Relaxed structures from a DFT study of the reaction Ru(acac)2(CO)2* → Ru(acac)(CO)2* + acac* on Ru(10-15) precovered with 5.9 NH per nm²

They can include metastable forms and reference structures, such as a clean host or a free molecule. Learned potentials proposed many of the starting structures, and made any amorphous part.

A slab (H10N10Ru100), relaxed in rev-vdW-DF2 with the first 50 atoms held:
120
Lattice="14.2115 0 0 -6.4626 11.9131 0 0 0 27.5" pbc="T T F"
Ru 7.378 0.919 6
Ru 6.086 3.301 6
Ru 4.793 5.684 6
Ru 3.501 8.067 6
Ru 2.208 10.449 6
Ru 0.273 0.148 6.134
Ru -1.02 2.53 6.134
Ru -2.312 4.913 6.134
Ru -3.605 7.296 6.134
Ru -4.897 9.678 6.134
Ru 4.793 1.058 6.803
Ru 3.501 3.441 6.803
Ru 2.208 5.824 6.803
Ru 0.916 8.206 6.803
Ru -0.377 10.589 6.803
Ru 11.899 0.287 6.937
Ru 10.607 2.67 6.937
Ru 9.314 5.053 6.937
Ru 8.022 7.435 6.937
Ru 6.729 9.818 6.937
Ru 2.208 1.198 7.607
Ru 0.916 3.581 7.607
Ru -0.377 5.963 7.607
Ru -1.669 8.346 7.607
Ru -2.962 10.729 7.607
Ru 9.314 0.427 7.741
Ru 8.022 2.81 7.741
Ru 6.729 5.192 7.741
Ru 5.437 7.575 7.741
Ru 4.144 9.957 7.741
Ru -0.377 1.338 8.41
Ru -1.669 3.72 8.41
Ru -2.962 6.103 8.41
Ru -4.254 8.485 8.41
Ru -5.547 10.868 8.41
Ru 6.729 0.567 8.544
Ru 5.437 2.949 8.544
Ru 4.144 5.332 8.544
Ru 2.852 7.714 8.544
Ru 1.559 10.097 8.544
Ru 11.25 1.477 9.214
Ru 9.957 3.86 9.214
Ru 8.665 6.242 9.214
Ru 7.372 8.625 9.214
Ru 6.08 11.008 9.214
Ru 4.144 0.706 9.348
Ru 2.852 3.089 9.348
Ru 1.559 5.471 9.348
Ru 0.267 7.854 9.348
Ru -1.026 10.237 9.348
Ru 8.668 1.612 9.998
Ru 7.396 4.014 10.049
Ru 6.082 6.38 10.014
Ru 4.804 8.753 10.019
Ru 3.509 11.169 10.028
Ru 1.558 0.854 10.113
Ru 0.265 3.229 10.128
Ru -1.012 5.599 10.122
Ru -2.33 8.013 10.136
Ru -3.599 10.358 10.134
Ru 6.087 1.75 10.805
Ru 4.777 4.146 10.806
Ru 3.497 6.519 10.782
Ru 2.182 8.901 10.78
Ru 0.914 11.293 10.784
Ru 13.158 0.974 10.939
Ru 11.902 3.38 10.926
Ru 10.573 5.737 10.944
Ru 9.323 8.143 10.935
Ru 7.998 10.5 10.936
Ru 3.437 1.863 11.586
Ru 2.167 4.253 11.598
Ru 0.847 6.662 11.608
Ru -0.42 8.995 11.608
Ru -1.713 11.419 11.599
Ru 10.644 1.095 11.801
Ru 9.293 3.532 11.832
Ru 8.041 5.856 11.835
Ru 6.703 8.301 11.83
Ru 5.401 10.627 11.75
Ru -1.665 6.8 12.31
Ru -4.261 11.578 12.302
Ru 1 2.043 12.357
Ru -0.303 4.493 12.374
Ru -2.854 9.25 12.376
Ru 6.652 3.607 12.477
Ru 3.991 8.417 12.473
Ru 2.792 10.691 12.479
Ru 7.89 1.177 12.652
Ru 5.263 5.949 12.658
N 9.583 2.054 13.2
Ru 12.677 2.233 13.205
Ru 11.285 4.637 13.197
Ru 2.814 6.163 13.242
N 6.932 6.837 13.194
Ru 10.062 6.943 13.213
Ru 1.575 8.572 13.224
Ru 8.691 9.413 13.206
Ru 0.259 10.922 13.241
Ru 7.384 11.698 13.181
Ru 5.466 1.407 13.36
Ru 4.149 3.798 13.361
N 9.29 5.05 13.431
N 6.678 9.806 13.403
N -3.848 8.734 14.043
N 0.121 1.474 14.077
N -1.268 4.039 14.082
H 9.88 2.249 14.164
H 7.266 7.019 14.151
H 6.152 9.546 14.247
H 8.774 4.76 14.272
N 7.02 0.599 14.408
N 4.303 5.54 14.415
N 4.822 2.608 14.731
H 0.562 1.65 14.987
H -0.856 4.295 14.987
H -3.431 8.964 14.952
H 7.34 0.76 15.369
H 4.618 5.709 15.377
H 5.294 2.868 15.608
